Calculated properties

HfSSe (S-Hf-Se from the bottom) on SnS2 at an upper-layer sliding of 5/6 of the long cell diagonal from AbC CaB stacking, ABC notation read from the bottom, anion planes capitalized, common strained lattice, AbC AbC reached at 1/3 / r²SCAN+rVV10 (remark: not checked against measurements) / energy difference ΔE from the AbC AbC configuration 49.30 meV per unit cell / van der Waals gap (distance between facing atomic planes) 3.427 angstrom / potential step (top vacuum minus bottom vacuum) -74.5 mV
HfSSe(S-Hf-Se)/HfSe2, halfway between AbC AbC and AbC BcA, HfSSe on top and its atoms listed from the bottom, site letters run upward, cations lowercase and anions uppercase, layers constrained to equal in-plane lattice constants / optB86b-vdW (remark: not checked against measurements; sensitive to the choice of valence shells) / energy difference ΔE from the AbC AbC configuration 27.31 meV per unit cell / van der Waals gap (distance between facing atomic planes) 3.157 angstrom
bilayer of HfSSe (S-Hf-Se from the bottom) in AbC CaB stacking, stacking listed bottom to top, anions in uppercase / rev-vdW-DF2 (remark: not checked against measurements; sensitive to the choice of valence shells) / energy difference ΔE from the AbC AbC configuration 79.13 meV per unit cell / van der Waals gap (distance between facing atomic planes) 3.571 angstrom
a bilayer of ZrSSe (Se-Zr-S from the bottom) on ZrS2 midway between AbC AbC and AbC BcA stacking, sites lettered from the bottom, anions in capitals, strained to a common lattice / rev-vdW-DF2 (remark: not checked against measurements; sensitive to the choice of valence shells) / energy difference ΔE from the AbC AbC configuration 30.18 meV per unit cell / van der Waals gap (distance between facing atomic planes) 3.115 angstrom
PtSSe(Se-Pt-S)/PtSe2, halfway between AbC AbC and AbC BcA, PtSSe on top and its atoms listed from the bottom, site letters run upward, cations lowercase and anions uppercase, layers constrained to equal in-plane lattice constants / optB86b-vdW (remark: not checked against measurements; sensitive to the choice of valence shells) / energy difference ΔE from the AbC AbC configuration 41.84 meV per unit cell / van der Waals gap (distance between facing atomic planes) 3.095 angstrom
SnSSe/ZrS2 heterobilayer (top/bottom) in AbC/CaB stacking, upper layer Se-Sn-S bottom to top, site letters run upward, cations lowercase and anions uppercase, layers constrained to equal in-plane lattice constants / HSE06-D3(BJ) on r²SCAN+rVV10 geometries (remark: not checked against measurements; sensitive to the layer spacing, which this method didn't relax) / energy difference ΔE from the AbC AbC configuration 113.83 meV per unit cell
parallel CdCl2/HfSe2 bilayer (CdCl2 on top) in AbC CaB stacking, site letters run upward, cations lowercase and anions uppercase, layers constrained to equal in-plane lattice constants / optB86b-vdW (remark: not checked against measurements; sensitive to the choice of valence shells) / energy difference ΔE from the AbC AbC configuration 67.23 meV per unit cell / van der Waals gap (distance between facing atomic planes) 3.634 angstrom
parallel bilayer of CdI2-type ZnBr2 on SnS2 with its upper layer shifted 5/6 of the cell's long diagonal from AbC CaB stacking, ABC notation read from the bottom, anion planes capitalized, common strained lattice, AbC AbC reached at 1/3 / r²SCAN+rVV10 (remark: not checked against measurements) / energy difference ΔE from the AbC AbC configuration 38.56 meV per unit cell / van der Waals gap (distance between facing atomic planes) 3.563 angstrom / potential step (top vacuum minus bottom vacuum) 41.5 mV